Cr3GaO [Pm-3m, No. 221], at 5 GPa; DFT-PBE; density of states within about 0.2 eV of the Fermi level 0.954 states/eV per atom
HfNbTi2Si4 [Pmmm], at 10 GPa; DFT-PBE; density of states within about 0.2 eV of the Fermi level 0.521 states/eV per atom
EuMnCoAs2 [I-4m2, No. 119], +2.4% uniaxial strain along [110], other dimensions held; DFT-PBEsol (remark: doubtful); density of states within about 0.2 eV of the Fermi level 0.865 states/eV per atom; spin polarisation near the Fermi level 38.70 %
kappa-Co3AlC; WC (remark: doubtful); density of states within about 0.2 eV of the Fermi level 0.511 states/eV per atom
rocksalt hafnium(III) nitride; DFT (r2SCAN); density of states within about 0.2 eV of the Fermi level 0.300 states/eV per atom; mean Fermi velocity 11.03 10⁵ m/s
InGa3P3Sb [Pmm2, No. 25], -1.2% uniaxial strain along [100]; PBEsol+D3(BJ) (remark: doubtful); density of states within about 0.2 eV of the Fermi level 0.032 states/eV per atom
hcp Ir [P63/mmc], at 10 GPa; DFT-PBEsol; density of states within about 0.2 eV of the Fermi level 1.095 states/eV per atom
Ga2Cu [P4/mmm, No. 123]; DFT (r2SCAN); density of states within about 0.2 eV of the Fermi level 0.313 states/eV per atom